Calculated properties

Task: estimate the r2SCAN with spin–orbit coupling result for Ti2NiPdGe2 [Pm].
Answer: r2SCAN gap with SOC 0.41 eV